compound & case & method & remark & C$_{Q}$(⁹¹Zr) [MHz] & Voronoi atomic spin population ρ [electrons] \\
\hline
monoclinic zirconia & pair made of nitrogen at the oxygen position and carbon at the oxygen position, charge 0, spin 1/2, on the O site with 4 Zr at a mean 2.21 Å and the O site with 3 Zr at a mean 2.09 Å, about C1 symmetry, nucleus: Zr with 5 O at 2.03 to 2.46 Å, 1 C at 2.13 Å and 1 N at 2.15 Å, 2.15 Å from the atom with the most spin & r²SCAN on HSE06 geometries & this charge is never the stable one & -56.1 & 0.013 \\